Calculated properties

compound	case	method	remark	result
gaseous Ge(vinyl)2	name: divinylgermanium	binary-encounter-Bethe (BEB) theory on G0W0 levels//ωB97X-D3(BJ)	not checked against measurements	total electron-impact ionization cross section at 10 eV 0.394 Å²; total electron-impact ionization cross section at 12 eV 1.51 Å²; total electron-impact ionization cross section at 15 eV 3.42 Å²; total electron-impact ionization cross section at 20 eV 6.73 Å²; total electron-impact ionization cross section at 30 eV 11.2 Å²; total electron-impact ionization cross section at 50 eV 14.4 Å²
gaseous MoBr2(CO)4	name: dibromotetracarbonylmolybdenum	binary-encounter-Bethe (BEB) theory on Hartree-Fock orbitals with an ωB97M-V threshold	not checked against measurements	total electron-impact ionization cross section at 10 eV 0.396 Å²; total electron-impact ionization cross section at 12 eV 1.43 Å²